First-principles data

* Nb5Sn (space group Cmmm): PET-OMAD-S (machine-learned potential) ΔEf -0.11 eV per atom
* BaTiNiAs2 (space group I-4m2): PET-OMat-S (machine-learned potential) ΔEf -0.88 eV per atom
* Mg2Zn3Se4Te (space group R3m): SevenNet-0 (machine-learned potential) ΔEf -0.83 eV per atom
* Sb2S3 (space group P21/m): PBEsol ΔEf -0.25 eV per atom [measured: Sb2S3 (amorphous, orange): formation enthalpy = -36 kcal/mol (298 K)]
* Zr4N2TeSe (space group P-6m2): WC (remark: doubtful: it includes the strain energy of another functional's geometry) ΔEf -1.62 eV per atom
* SrSWO6 (space group P3): PBEsol ΔEf -2.12 eV per atom
* BaPdBiO6 (space group P312): PBEsol ΔEf -1.15 eV per atom
* CaY2O4 (space group Fd-3m): SevenNet-l3i5+D3(BJ) (machine-learned potential) ΔEf -3.43 eV per atom